Simulation summary

crystal	symmetry	system	theory	d(Ge–Te) of the most stretched bond at biaxial strain ε = 0% [Å]	d(Ge–Te) of the most stretched bond at biaxial strain ε = 0.8% [Å]	d(Ge–Te) of the most stretched bond at biaxial strain ε = 2% [Å]
GeTe	R3m	polar rhombohedral structure, in biaxial tension in (0001), equal strains in the plane, free along its normal	r2SCAN	2.817	2.829	2.846